{"formula": "C15 Pd2Sr", "case": "crystal structure from r2SCAN", "xc": "r²SCAN + spin-orbit coupling + Boltzmann transport with a constant mean free path", "remark": "the same calculation in r2SCAN missed its lab check; the mean Hall coefficient's sign depends on the scattering that is assumed", "ordinary RH (295 K, B → 0) [×10⁻¹⁰ m³/C]": -17.3}
{"formula": "gaseous BaF2", "case": "name: barium difluoride", "xc": "ωB97M-V without VV10//ωB97X-D3(BJ)", "remark": "not checked against measurements", "isotropic static electronic polarizability [Å^3]": 4.64}
{"formula": "the reaction NH2NH* → NH2* + NH* on N-terminated ε-TaN(10-11)", "xc": "RPBE//rev-vdW-DF2", "remark": "not checked against measurements", "surface reaction energy ΔE, each adsorbate in its own cell [eV]": -3.01}
{"formula": "H-transfer step from adsorbed CH3CNCH to the Ir(111) surface, CH3CNCH* → CH2CNCH* + H*", "xc": "rev-vdW-DF2", "remark": "not checked against measurements", "surface reaction energy ΔE, each adsorbate in its own cell [eV]": -0.06}
{"formula": "orthorhombic zirconium disilicide (ZrSi2)", "sg": "Cmcm, no. 63", "case": "random distribution of zirconium vacancies, c = 2.9/100 per lattice site, or 9% relative to Zr sites only", "xc": "r²SCAN on PBEsol geometries", "approximate relative contribution of zirconium to the PDOS at EF [%]": 62, "approximate relative contribution of silicon to the PDOS at EF [%]": 38}
{"formula": "hexagonal MoSi2(10-11) surface (Si-terminated) containing one Cu-on-Mo point defect at a depth of 1.7 Å", "xc": "r²SCAN+rVV10 on rescaled rev-vdW-DF2 geometries", "remark": "the same calculation in rev-vdW-DF2 missed its lab check on pure metals", "substitution energy of Cu for Mo relative to bulk Cu and bulk Mo [eV]": 2.13, "solute segregation energy (zero at the corresponding site 4.6 Å deep, negative where this site is more stable) [eV]": -0.86}
{"formula": "scandium-doped wurtzite GaN (41.7% of cation sites)", "case": "(0001) thin film under -2% biaxial strain, one quasirandom Ga28Sc20N48 supercell", "xc": "DFT-PBEsol", "remark": "not checked against measurements", "lattice constant a [Å]": 3.265, "c-axis lattice constant [Å]": 5.304}
{"formula": "the gas-phase reaction BiMe2Ph → BiMe2 + Ph", "xc": "ωB97M-V//PBE0-D3(BJ)", "remark": "not checked against measurements", "bond dissociation enthalpy, ΔH_298 [kJ/mol]": 254.9, "reaction Gibbs energy, ΔrG, at T = 298 K and p = 1 bar [kJ/mol]": 203, "reaction Gibbs energy, ΔrG, at T = 500 K and p = 1 bar [kJ/mol]": 165, "reaction Gibbs energy, ΔrG, at T = 700 K and p = 1 bar [kJ/mol]": 129}
{"formula": "Mg-doped polar orthorhombic HfO2 (Pca2₁) with Mg on 3.12% of cation sites and charge-compensating vacancies on 1.56% of O sites", "case": "(111) thin film under -2% biaxial strain, one quasirandom Hf31MgO63 supercell", "xc": "DFT (r2SCAN)", "remark": "not checked against measurements", "average clamped static dielectric constant": 20.4, "static dielectric constant normal to the film at fixed strain": 22.1, "mean optical dielectric constant": 4.65, "clamped static relative permittivity along a (long axis)": 18.1, "b-axis static k value at fixed strain": 21.5, "ε33^S (static, polar axis c)": 21.6}
{"formula": "C2H2 adsorbate on Al-terminated γ-TiAl (110)", "xc": "detailed balance with unit sticking on optB88-vdW//rev-vdW-DF2", "remark": "the same calculation in rev-vdW-DF2 missed its lab check on binding energies", "log10(kd/s⁻¹) for desorption at 200 °C": -10.3, "log10(kd/s⁻¹) for desorption at 300 °C": -5.6, "log10(kd/s⁻¹) for desorption at 400 °C": -2.2}
{"formula": "(2×1) Si0.5Ge0.5(100) with one hydrogen atom chemisorbed on each atom of the surface dimers", "case": "etch step (*Ge)(*GeH)(*Si)SiH + H2O2(g) → (*Ge)(*GeH)SiH(OH) + *Si(OH) (H2O2 breaking the Si-Si back bond), reactant geometry at Si: r(Si–H) = 1.49, r(Si–Si) = 2.36, r(Si–Ge) = 2.40 and 2.45 Å, scissile bond 2.36 Å, A_cell = 1.22 nm²", "xc": "r²SCAN+rVV10", "remark": "one random arrangement of the alloy", "ZPE correction to ΔE_rxn (product relative to separated reactants) [eV]": 0.06}
{"formula": "amorphous In-Ga-Zn oxide (In:Ga:Zn = 1:2:1)", "case": "O atom (bonded to 1 In and 2 Ga at 1.85 to 2.08 Å), defect-free, quenched sample 3", "xc": "LAK on r²SCAN geometries", "remark": "such values missed their lab check; a learned potential made the glass", "nuclear quadrupole coupling constant C_Q of ¹⁷O [MHz]": 4.45}
{"formula": "amorphous In-Ga-Zn oxide (In:Ga:Zn = 4:1:1)", "case": "In atom (bonded to 5 O; 3.24 Å from the defect) at an O vacancy holding two H (charge +2; as one H on metal and a hydroxyl; the missing O was bonded to 2 In, 1 Ga and 1 Zn; nearest metals In at 1.6 Å, Ga at 2.4 Å, In at 2.5 Å, Zn at 2.8 Å and In at 3.7 Å)", "xc": "HSE06 on r²SCAN geometries", "remark": "such values missed their lab check, which had only other elements; a learned potential made the glass; the sign means little, as η is near 1", "quadrupole coupling constant C_Q of ¹¹⁵In [MHz]": -227}
{"formula": "water-solvated GeF3-H", "case": "initial state, bond at the dash not yet attacked", "xc": "ωB97M-V/SMD//B3LYP-D4", "Ge(central)–H(leaving) Wiberg index": 0.90, "charge of the central Ge in Knizia's intrinsic atomic orbital scheme [e]": 1.72, "IAO-derived partial atomic charge on the H being displaced [e]": -0.04, "highest occupied MO energy [eV]": -13.341, "E_LUMO (possibly a diffuse state) [eV]": 0.896}
{"formula": "amorphous Al2O3 film surface with an areal OH density of 7.2/nm²", "case": "reaction Mo(MeCp)(CO)2(NO) → Mo(MeCp)(CO)(NO)* + CO (Mo(MeCp)(CO)2(NO) = dicarbonyl(methylcyclopentadienyl)(nitrosyl)molybdenum) at a full inhibitor layer of acetylacetone (enol) (bound by Hacac + OH* → C5H7O2* + H2O; 3.6 per nm²), less one molecule per cell,, A = 1.11 nm² per cell", "xc": "r²SCAN+rVV10", "remark": "one patch of a glass that a learned potential made; the slab has a lower form", "length of the reacting Mo–O bond in the transition-state structure [Å]": 2.16, "length of the reacting Mo–C bond in the transition-state structure [Å]": 2.70}
{"formula": "one hydrogen atom at an oxygen vacancy site in amorphous InGaZnO4 with a low density of 4.75 g/cm³", "case": "averaged over 3 sites, each with 3 In neighbours", "xc": "hybrid DFT (HSE06)", "remark": "a learned potential made the glass; not checked against measurements; the RPA puts such levels lower in energy; some of its traps are shallow in r2SCAN, and may ionise in a larger cell", "(+/-) charge transition level below the CBM [eV]": -0.42, "(+1/-1) charge transition level below the conduction band minimum, after any downhill hop in each charge state [eV]": -0.65}